{"formula": "Na8TiO6", "sg": "I-4", "xc": "r2SCAN", "density ρ [g cm⁻³]": 2.59, "decomposition energy ΔEd (compound minus competing phases) [meV per atom]": 91, "energy of cohesion [eV atom⁻¹]": 3.86}